A surface Al atom (bonded to F and 3 O, and to N of the adsorbate; 1.5 Å below the adsorbate-free surface's top heavy atom) beside intact adsorbed SiMe3(NMe2) on amorphous Al2O3 with 7.2 F per nm² (coverage 0.90 per nm²) was studied in HSE06 ΔSCF on r2SCAN+rVV10 geometries (remark: its lab check passed, but had no case like this; one small patch, and a learned potential made the glass; the surface is metastable, as it has a lower form; its calibration, in a metal, may not carry over; a bond of the surface opens), where its E$_B$(Al 2p3/2) (adsorbate-free surface E$_{vac}$ = 0, calibrated to one experimental line) equals 81.73 eV.